Simulation summary

compound, symmetry, theory, result
AlIr4RhSc2B2, P4/mbm, r2SCAN meta-GGA, bulk modulus K 243 GPa
Cu2MnGeO4, C222, r2SCAN+U, volumetric mass density 4.52 g/cm3; formation energy with respect to competing phases 101 meV atom⁻¹
MoZrO4, I41/amd, r2SCAN+U, "largest atom-resolved magnetic moment 1.31 μB; saturation magnetization 0.37 T; lowest energy among non-FM spin configurations, referenced to FM 1 meV per magnetic atom"
Sn2MnHf, Cmmm, r2SCAN meta-GGA, mean atomic volume 21.8 Å³/atom